Within r²SCAN on r²SCAN+rVV10 geometries, a self-supporting (112)-cut sheet of tetragonal anatase (I41/amd) TiO$_{2}$ made up of 8 layers of cations (bare surfaces) (remark: not checked against measurements; these methods wrongly put other TiO2 phases below rutile) is found to have an energy above the bulk P42/mnm rutile phase of 182.7 meV per cation and a parent-crystal energy referenced to the bulk P42/mnm rutile phase of -42.5 meV per cation.